* HfCl4 adsorbed on α-cristobalite SiO2(101) with 2.4 OSiMe3 and 2.4 OH per nm², coverage 0.61 per nm², intact: RPBE-D3//r2SCAN+rVV10 (remark: not checked against measurements; distant slab atoms move, so it may depend on the cell's size; one of several forms of this termination) binding energy to the surface (negative if bound) -0.59 eV
* atomic H adsorbed on hydroxylated α-Al2O3(1-102), with 4.1 terminal OH and 4.1 bridging OH per nm², coverage 0.82 per nm²: RPBE-D3//r2SCAN+rVV10 (remark: not checked against measurements) binding energy to the surface (negative if bound) -0.70 eV, E<sub>ad</sub> referenced to 0.5 H<sub>2</sub> 1.58 eV